Simulation summary

Compound  Space group  Functional  Enthalpy of formation [eV atom⁻¹]
SrPdP  P-6m2  r²SCAN  -1.12
Hf₃Nb₄Pt  P4mm  r²SCAN  -0.27
Na₃Li₄Cu₁₀  P4/mmm  r²SCAN  0.03
infinite-layer CaCuO₂  -  rev-vdW-DF2  -1.95
AcIrB  Cmce  PBE  -0.57
CdMn2Br6  P-31m  r2SCAN+U+rVV10  -1.19
Zr₃Zn  P4/mmm  PBEsol  -0.13
KZr₂CO₂  P-3m1  r²SCAN  -2.21
suredaite (PbSnS₃)  -  r2SCAN+rVV10  -0.60
SnBH₃S  P3m1  r2SCAN+rVV10  -0.09
Ca₂ScNbO₆  C2/m  r²SCAN  -3.40
RbTlCl  Cmcm  r2SCAN+rVV10  -1.42